DFT results

AB-type thermal ALD of Rh on the Rh(111) surface (A = Rh(hfac)(CO)₂, B = H₂) (doses: 10 Pa for 2 s then 100 Pa for 10 s, with 5 s purges, hfac: hexafluoroacetylacetonate) was studied in a mean-field microkinetic model on RPBE//rev-vdW-DF2 (worse than guessing on published processes) (remark: this model missed its lab check; the model has no sink for the precursor's carbon, so any that stays limits growth; self-limited growth; the cycles swing, perhaps falsely, and their mean is taken), where its net Rh gain per ALD cycle at a substrate temperature of 300 °C equals 0.18 atoms/nm².